CoAl12 (001) (space group Im-3), d_slab = 7.4 Å by hybrid DFT (HSE06) (remark: doubtful: it includes the strain energy of another functional's geometry) => surface energy 1.0 J/m2
Sc4GeO8 (100) (space group C2/m), d_slab = 15.1 Å by HSEsol (remark: doubtful: it includes the strain energy of another functional's geometry) => surface energy 1.2 J/m2
aluminum antimonide (AlSb) (space group P42/mnm), (100) surface plane, d_slab = 7.5 Å by DFT (PBEsol) => surface energy 0.2 J/m2
La2Pd2In (100) (space group P4/mbm), d_slab = 3.9 Å by r2SCAN+SOC (remark: doubtful: it includes the strain energy of another functional's geometry) => surface energy 1.2 J/m2
SrLaPt2P2 (11-20) (space group P-3m1), d_slab = 4.1 Å by HISS (remark: doubtful: it includes the strain energy of another functional's geometry) => surface energy 1.2 J/m2
Ti4InSnC2 (space group P-6m2), (11-20) surface, 6.2 Å film by PET-MAD-S 1.6 (machine-learned potential) => surface energy 2.3 J/m2
Pd3Sb2 (space group Ibam), (010) surface, 5.4 Å film by HSEsol (remark: doubtful: it includes the strain energy of another functional's geometry) => surface energy 0.7 J/m2
barium zincate (BaZnO2) (space group Pnma), (100) surface plane, d_slab = 11.9 Å by PBEsol+D3(BJ) (remark: doubtful: it includes the strain energy of another functional's geometry) => surface energy 1.6 J/m2
Ce2Ni2Sn (001) (space group Immm), d_slab = 3.9 Å by PBEsol+SOC => surface energy 1.3 J/m2
Mg2Pd2Ga3 (space group C2/m), (001) surface, 6.2 Å film by r2SCAN+SOC => surface energy 1.4 J/m2
ZrMoGe (010) (space group Pnma), d_slab = 5.3 Å by HISS (remark: doubtful: it includes the strain energy of another functional's geometry) => surface energy 2.7 J/m2
Ta4MoCr (space group P4/mmm), (110) surface, 8.9 Å film by PET-OMat-S (machine-learned potential) => surface energy 2.5 J/m2
YAgAl (11-20) (space group P-6m2), d_slab = 9.1 Å by MACE-MPA-0 (machine-learned potential) (remark: doubtful: the cells may differ in a second way, such as a distortion that only some of them made, so their differences needn't come from the stated change) => surface energy 1.1 J/m2
HfCuGe2 (100) (space group P4/nmm), d_slab = 5.6 Å by DFT (PBEsol) => surface energy 1.9 J/m2
CoPt2Ni (100) (space group I4/mmm), d_slab = 5.7 Å by hybrid DFT (HSE06) (remark: doubtful: it includes the strain energy of another functional's geometry) => surface energy 2.0 J/m2
Zr3NbC2N2 (space group P-6m2), (11-20) surface, 6.3 Å film by r2SCAN+D3(BJ) => surface energy 3.3 J/m2
Ti4Co3Pd (11-20) (space group R-3m), d_slab = 10.6 Å by DFT (PBEsol) => surface energy 1.8 J/m2
TiMo8 (010) (space group C2/m), d_slab = 4.4 Å by DFT (r2SCAN) => surface energy 2.9 J/m2
Ni7Si3 (100) (space group C2/m), d_slab = 6.0 Å by PET-OMat-S (machine-learned potential) => surface energy 2.0 J/m2
WNi2Cu (110) (space group P4/mmm), d_slab = 7.5 Å by DFT (LDA) => surface energy 3.2 J/m2
scandium monoselenide (ScSe) (space group P63/mmc), (11-20) surface plane, d_slab = 7.5 Å by PET-MAD-S 1.6 (machine-learned potential) => surface energy 1.0 J/m2
AuSn (110) (space group P4/mmm), d_slab = 14.6 Å by DFT (r2SCAN) => surface energy 0.4 J/m2
ZrNiAuAl (11-20) (space group P-3m1), d_slab = 10.6 Å by DFT (LDA) (remark: doubtful: it includes the strain energy of another functional's geometry) => surface energy 2.1 J/m2
half-Heusler YbPdBi (110), d_slab = 9.4 Å by BLYP (remark: doubtful: it includes the strain energy of another functional's geometry) => surface energy 0.4 J/m2
Ru2PtCuAl2 (010) (space group Cmmm), d_slab = 12.6 Å by HISS+SOC (remark: doubtful: it includes the strain energy of another functional's geometry) => surface energy 2.8 J/m2
CaRhBi (010) (space group Pnma), d_slab = 9.3 Å by rev-vdW-DF2 (remark: doubtful: it includes the strain energy of another functional's geometry) => surface energy 0.8 J/m2
Pd3In (311) (space group Pm-3m), d_slab = 7.2 Å by DFT (PBEsol) => surface energy 1.6 J/m2
ScMoO2 (11-20) (space group R-3m), d_slab = 10.6 Å by MACE-MPA-0 (machine-learned potential) => surface energy 0.8 J/m2
Sc4PtNi2Au (11-20) (space group R-3m), d_slab = 6.8 Å by r2SCAN+rVV10 (remark: doubtful: it includes the strain energy of another functional's geometry) => surface energy 1.5 J/m2
monoclinic manganese metagermanate (001), d_slab = 5.2 Å by hybrid DFT (HSE06) (remark: not the ground state) => surface energy 0.8 J/m2
ordered ZnS0.75Te0.25 (11-20) (space group R3m), d_slab = 9.8 Å by r2SCAN+D3(BJ)-ATM => surface energy 0.4 J/m2
Pd3Sn (100) (space group I4/mmm), d_slab = 6.1 Å by r2SCAN+SOC (remark: doubtful: it includes the strain energy of another functional's geometry) => surface energy 1.4 J/m2